Simulation summary

With HSE06 with spin-orbit coupling where it matters, at 300 K, we obtain for MgBeSn2P4 (I-4, tetragonal) a hole density-of-states effective mass (HSE06) of 0.65 mₑ.